When a Pb_Ag center in Ag1 Bi1 Mo2 O8 (I-4, #82) (1 out of 4) is calculated with DFT-PBEsol, the maximum local spin moment is 0.068 μ_B. We ran DFT-HSE06 on Ce1 La1 O2 Te1(100) (I4mm, #107) (film 4.1 angstroms in thickness) and found that its maximum local spin moment is 0.984 μ_B.